YInSc2N4 (P2/m, monoclinic) by r²SCAN => Y-site bond length averaged over the 6 nearest neighbours 2.374 Å